Computed values

With DFT (PBE), we obtain for Mg5ZnO6 (P2/m) a directionally averaged hole effective mass (harmonic mean) of 1.253 mₑ.
Calculations on CaPbSe2 (R-3m) with DFT (PBEsol) yield a directionally averaged hole effective mass (harmonic mean) of 0.267 mₑ, a Hill-averaged shear modulus GH of 30.09 GPa, a Young's modulus (Voigt–Reuss–Hill average) of 75.81 GPa, a stiffness matrix element C11 of 88.14 GPa and a stiffness matrix element C12 of 27.36 GPa.
With DFT (PBE), we obtain for Cs4BiTaCl12 (R-3m) (-1% biaxial strain in the (0001) plane) a directionally averaged hole effective mass (harmonic mean) of 3.167 mₑ, a strain energy per atom of 0.268 meV/atom and an average in-plane stress (tensile positive) of -0.118 GPa.
With r2SCAN meta-GGA, we obtain for ordered PbZr0.5Ti0.5O3 (P4/mmm) a directionally averaged hole effective mass (harmonic mean) of 0.472 mₑ.
With DFT (PBEsol), we obtain for a sheet of ScSbTe3 a directionally averaged hole effective mass (harmonic mean) of 0.310 mₑ.
Calculations on hexagonal CsMgCl3 (P63/mmc) ([0001] axis strained uniaxially by +1.5%) with WC yield a directionally averaged hole effective mass (harmonic mean) of 2.361 mₑ.
With r2SCAN meta-GGA, we obtain for ScSn2TaO6 (Amm2) a directionally averaged hole effective mass (harmonic mean) of 0.599 mₑ.
With AM05, we obtain for Zn3SeTe2 (P3m1) a directionally averaged hole effective mass (harmonic mean) of 0.190 mₑ, a Hill-averaged shear modulus GH of 25.35 GPa, a Young's modulus (Voigt–Reuss–Hill average) of 65.29 GPa, a stiffness matrix element C11 of 90.26 GPa and a stiffness matrix element C12 of 33.99 GPa.
Calculations on Li8PbO6 (R-3) with r2SCAN meta-GGA (remark: doubtful) yield a directionally averaged hole effective mass (harmonic mean) of 1.609 mₑ.
With DFT (PBE), we obtain for ordered Ba0.5Sr0.5HfO3 (P4/nbm) (remark: doubtful) a directionally averaged hole effective mass (harmonic mean) of 2.004 mₑ.
Calculations on LiInSe2 (Pna21) with WC yield a directionally averaged hole effective mass (harmonic mean) of 0.502 mₑ.
Calculations on ordered YSc0.5In0.25Ga0.25N2 (Cm) (under biaxial strain of -3.6% in the (001) plane, other dimensions fixed) with DFT (PBEsol) yield a directionally averaged hole effective mass (harmonic mean) of 0.647 mₑ, a strain energy per atom of 50.48 meV/atom and an average in-plane stress (tensile positive) of -18.78 GPa.